Calculated properties

monoclinic HfO2 in P21/c, F on O's site next to Mg on Hf's site, charge 0, spin 1/2, on the O site with 3 Hf at a mean 2.08 Å, about C1 symmetry, nucleus: O with 3 Hf at 2.03 to 2.16 Å, 2.88 Å from the atom with the most spin / DD-PBE0 on HSE06 geometries (remark: this charge is never the stable one) / isotropic ¹⁷O hyperfine coupling a: -4.60 MHz / axial ¹⁷O hyperfine coupling b (A∥ = a + 2b): -5.57 MHz / quadrupole coupling eQVzz/h of ¹⁷O: -0.99 MHz / net spin on the atom (in its Voronoi cell): 0.030 electrons
sapphire (Al₂O₃), Hf dopant on an Al site neighboring an O vacancy defect, charge 0, spin 1/2, about C1 symmetry, nucleus: O with 3 Al at 1.83 to 1.96 Å and 1 Hf at 2.14 Å, 2.14 Å from the atom with the most spin / hybrid DFT (HSE06) / isotropic ¹⁷O hyperfine coupling a: -11.3 MHz / axial ¹⁷O hyperfine coupling b (A∥ = a + 2b): -6.37 MHz / quadrupole coupling eQVzz/h of ¹⁷O: 2.64 MHz / field-gradient asymmetry η: 0.58 / net spin on the atom (in its Voronoi cell): 0.051 electrons / net s spin on the atom (in its PAW sphere): 0.001 electrons